DFT results

compound & symmetry & case & functional & remark & result \\
\hline
Si_ad on Si/Zr-terminated ZrSi(111) (CrB type) & - & ideal cut, lowest-energy termination & r2SCAN & this method missed its lab check on pure metals' adatoms; the path runs obliquely to this direction & migration barrier parallel to [1$\bar{1}$0] 0.89 eV; activation energy Q for [1$\bar{1}$0] diffusion, formation plus migration, at exact stoichiometry and 300 °C 1.34 eV; migration energy perpendicular to [1$\bar{1}$0] 0.89 eV; sum of formation and migration energies for diffusion across [1$\bar{1}$0], stoichiometric composition at 300 °C 1.34 eV \\
HfN & Fm$\bar{3}$m, No. 225 & vacancy-mediated Si diffusion, on Hf's site, paired with a vacancy of Hf & HSE06 on r²SCAN geometries & not checked against measurements; a hybrid on so coarse a k-mesh is unreliable in a metal; activation energies built on it missed their lab check & barrier to long-range 3D migration 4.13 eV \\
MoSi$_{2}$ & I4/mmm, No. 139 & vacancy-mediated Ni diffusion, on Mo's site, paired with a vacancy of Mo & optB86b-vdW on r²SCAN geometries & not checked against measurements; an upper bound; activation energies built on it missed their lab check & E$_{m}$ in the (001) plane 5.73 eV; upper-bound activation energy for migration in three dimensions 5.95 eV; E$_{saddle}$,max (solute hops) − E$_{min}$ (solute–vacancy pair) 2.69 eV \\
Si adatom on Si-terminated A15 Mo3Si(110) & - & ideal cut, lowest-energy termination & RPBE & the same calculation in r2SCAN missed its lab check on pure metals' adatoms; uses lower magnetic states in which it wasn't relaxed & migration barrier parallel to [001] 0.40 eV; activation energy Q for [001] diffusion, formation plus migration, at exact stoichiometry and 300 °C 0.76 eV; migration energy perpendicular to [001] 1.04 eV; sum of formation and migration energies for diffusion across [001], stoichiometric composition at 300 °C 1.41 eV \\
Nb$_{2}$N & P$\bar{3}$1m, No. 162 & vacancy-mediated Co diffusion, on Nb's site, paired with a vacancy of Nb & RPBE on r²SCAN geometries & not checked against measurements; a lower path may be missing; activation energies built on it missed their lab check & E$_{m}$ in the (001) plane 2.67 eV; upper-bound activation energy for migration in three dimensions 2.93 eV; E$_{saddle}$,max (solute hops) − E$_{min}$ (solute–vacancy pair) 1.75 eV \\
Al & Fm-3m & Zr migration by the vacancy mechanism, path: the lowest for long-range travel, on Al's site, paired with a vacancy of Al & r2SCAN & - & migration barrier 1.34 eV \\
silicon monovacancy on the mixed ruthenium–silicon termination of CsCl-type RuSi(211) & - & ideal cut & r2SCAN & this method missed its lab check on pure metals' adatoms; this ideal face wouldn't be stable in equilibrium & migration barrier parallel to [01$\bar{1}$] 1.18 eV; activation energy Q for [01$\bar{1}$] diffusion, formation plus migration, at exact stoichiometry and 300 °C 3.23 eV; migration energy perpendicular to [01$\bar{1}$] 2.12 eV; sum of formation and migration energies for diffusion across [01$\bar{1}$], stoichiometric composition at 300 °C 4.17 eV \\
Mo & Im$\bar{3}$m, No. 229 & Zr–vacancy pair moving on the Mo sublattice, path: the lowest for long-range travel & r2SCAN & - & migration barrier 1.51 eV \\
TaN & P-6m2 & Ag migration by the interstitial mechanism & RPBE on r²SCAN geometries & not checked against measurements; a lower, disordered structure isn't counted & E$_{m}$ in the (001) plane 1.69 eV; upper-bound activation energy for migration in three dimensions 3.99 eV; solution energy at the highest saddle point, relative to bulk Ag 15.33 eV; ΔE (true interstitial − most stable form, on a host atom's site) 0.59 eV; activation energy for migration as a true interstitial, with no stop on a host atom's site 2.37 eV \\
fcc Cu & - & Pd–vacancy pair moving on the Cu sublattice, path: the lowest for long-range travel & RPBE & - & migration barrier 0.85 eV \\
diffusion of a vacancy on the Ni sublattice along the Σ3 [1$\bar{1}$0] symmetric tilt GB with a (112) boundary plane in CsCl-type NiAl & - & - & r2SCAN & not checked against measurements; may depend on the cell's width & E$_{m}$ along [1$\bar{1}$0] 1.89 eV; E$_{m}$ along [11$\bar{1}$] 2.31 eV; minimum migration barrier over directions, relative to the bulk value -0.90 eV; migration barrier in the easiest direction minus the bulk's, plus the segregation energy -0.91 eV \\
wurtzite ZnO & P6$_{3}$mc, No. 186 & diffusion of interstitial Cr, path: the lowest for long-range travel within one plane, charge +3 & HSE06 & not checked against measurements & migration barrier 1.29 eV; migration volume (positive if pressure raises the barrier) 6.7 Å3 \\